{"formula": "hcp germanium (0001) surface", "sg": "P6₃/mmc", "case": "thickness t = 10.0 Å", "xc": "DFT-r2SCAN", "near-Fermi-level density of states (DOS, window half-width ≈ 0.2 eV) [states/eV per atom]": 0.351}
{"formula": "Ir1 Si2 Ti1 (100) surface", "sg": "Pmn2₁", "case": "thickness t = 7.9 Å", "xc": "PW91", "near-Fermi-level density of states (DOS, window half-width ≈ 0.2 eV) [states/eV per atom]": 0.581}
{"formula": "Al1 Co1 Cu1", "sg": "F4̄3m", "xc": "DFT (LDA)", "near-Fermi-level density of states (DOS, window half-width ≈ 0.2 eV) [states/eV per atom]": 0.843, "average band velocity magnitude at EF [10⁵ m/s]": 2.983, "largest local magnetic moment (spin contribution) [Bohr magnetons]": 0.000}
{"formula": "β′-CuZn (110) surface", "case": "thickness t = 6.3 Å", "xc": "DFT-PBE", "near-Fermi-level density of states (DOS, window half-width ≈ 0.2 eV) [states/eV per atom]": 0.324}
{"formula": "CoCu3", "sg": "Pmmm", "case": "(110) surface, 4.1 Å film", "xc": "DFT-PBEsol", "near-Fermi-level density of states (DOS, window half-width ≈ 0.2 eV) [states/eV per atom]": 0.987, "DOS spin polarization near EF [%]": -66.49, "largest local magnetic moment (spin contribution) [Bohr magnetons]": 1.674}
{"formula": "titanium disilicide", "case": "thin film exposing the (001) face, ~7 Å thick", "xc": "DFT-PBE", "near-Fermi-level density of states (DOS, window half-width ≈ 0.2 eV) [states/eV per atom]": 0.459}
{"formula": "Cd2 Y1", "sg": "P6/mmm", "xc": "DFT-PBE", "near-Fermi-level density of states (DOS, window half-width ≈ 0.2 eV) [states/eV per atom]": 0.727, "average band velocity magnitude at EF [10⁵ m/s]": 5.298}
{"formula": "NiFe", "sg": "R-3m", "case": "(11-20) surface, 6.3 Å film", "xc": "DFT-PBE", "near-Fermi-level density of states (DOS, window half-width ≈ 0.2 eV) [states/eV per atom]": 1.063, "DOS spin polarization near EF [%]": -66.49, "largest local magnetic moment (spin contribution) [Bohr magnetons]": 2.975}